Simulation summary

With r²SCAN, we obtain for Nb₃ON₂ (space group P4/mmm) a DOS near EF (about ±0.4 eV) of 0.438 states/eV per atom.

With PBEsol+U, we obtain for the (100) surface plane of Zn₂MgS₃ (space group Cmc2₁) (11.6 Å film) (remark: doubtful: it includes the strain energy of another functional's geometry) a γ_surf of 0.47 J/m2.

Calculations on FeN₂ (space group Pnnm) with HSE06 yield a largest single-site spin moment (m_max) of 0.004 μB.

Calculations on the (100) surface plane of Mn₂CrSrF₈ (space group Cmmm) (10.5 Å film) with HISS (remark: not the ground state) yield a magnetic moment per atom of 1.17 Bohr magnetons per atom.

Calculations on the (001) surface plane of CoCr₂ (space group I4/mmm) (11.1 Å film) with optB88-vdW yield a DOS near EF (about ±0.2 eV) of 1.093 states/eV per atom.

Calculations on a neutral Ga vacancy (site 2 of 3) in La2PtZn3Ga4 (space group P-4m2) (40-atom cell) with HSE06 yield a DOS near EF (about ±0.4 eV) of 0.390 states/eV per atom.

Calculations on CoK₂CsO₂ (space group I4/mmm) with r²SCAN yield a largest single-site spin moment (m_max) of 1.753 μB.

With HSE06+D3, we obtain for PdNa₂Cl₆ (space group R3̄) an a-axis lattice constant of 6.699 Å, a c lattice constant of 16.48 Å, a density of 2.839 g cm⁻³, a mean nearest-neighbor separation of 2.418 Å and a mean interlayer distance of 5.494 Å.

Calculations on the (100) surface plane of Al₃Ru₄W (space group I4/mmm) (4.2 Å film) with PBEsol+DMFT yield a largest persistent d-electron local moment in the paramagnet of 0.260 μB, a largest instantaneous d-electron local moment of 1.503 μB and a quasiparticle mass enhancement factor m*/mb of 1.233.

Calculations on the (101̄0) surface plane of Sn₃CdSe₄ (space group R3̄m) (3.6 Å film) with r²SCAN yield an E_vac − E_VBM of 4.63 eV.

Calculations on the (110) surface plane of Pb₇S₂Se₂Te₃ (space group P1̄) (8.5 Å film) with r²SCAN+rVV10 yield an electron affinity χ of 3.79 eV.

With r²SCAN+D4, we obtain for the (101̄0) surface plane of AgMg₃Ca₂ (space group P6₃/mmc) (15.8 Å film) a DOS near EF (about ±0.2 eV) of 0.691 states/eV per atom.

Calculations on Co₅Cr (space group Amm2) with PBEsol (remark: doubtful) yield a lowest zone-center optical phonon frequency (negative if imaginary) of 141.8 cm^-1.

With BEEF-vdW, we obtain for BiAg₅Sc₆ (space group C2/m) a DOS near EF (about ±0.4 eV) of 1.093 states/eV per atom.

With HSE06, we obtain for the (010) surface plane of RhAsP (space group P2₁/c) (11.8 Å film) a calculated minimum direct band gap of 0.506 eV.

Calculations on the (11-20) surface of Zn2STe (space group R3m) (8.1 Å film) with WC yield an E_vac − E_VBM of 5.54 eV.

Calculations on Sn₃TaTe₄S₂Se₂ (space group Pm) with LDA (remark: doubtful: it includes the strain energy of another functional's geometry) yield a ΔHf of -0.31 eV per atom.

With HSE06, we obtain for the (110) surface plane of AlCuCoRu (space group F4̄3m) (6.1 Å film) (remark: doubtful: the cell's symmetry or starting geometry may have kept it from a lower structure) a magnetic moment per atom of 0.66 Bohr magnetons per atom.

Calculations on neutral antisite rhodium on the indium sublattice in InRhLa (space group P31m) (27-atom cell) with r²SCAN yield an average outward displacement of the defect's nearest neighbors of -0.051 Å and a largest displacement magnitude among host-lattice atoms of 0.185 Å.

Calculations on the (101) surface of Rb2PoCl6 (space group I4/m) (11.9 Å film) with LDA yield a calculated minimum direct band gap of 3.471 eV.

With HSE06, we obtain for an aluminum substitutional on gallium (site 5 of 7) in Ga₇P₃As₃Sb (space group R3m) (1 in 21) an energy of substitution of -0.40 eV.

Calculations on the (101̄0) surface plane of Cu₂YLiP₂ (space group P3̄m1) (10.2 Å film) with PET-OMAD-S (machine-learned potential) yield a γ_surf of 1.63 J/m2.

With HSE06, we obtain for the (101) surface plane of Sn₂Cu₄Sr (space group I4/mcm) (14.0 Å film) a calculated energy band gap of 0.00 eV.

With r²SCAN, we obtain for the (112̄0) surface plane of TlYSeTe (space group P6̄m2) (6.3 Å film) an E_vac − E_VBM of 4.55 eV.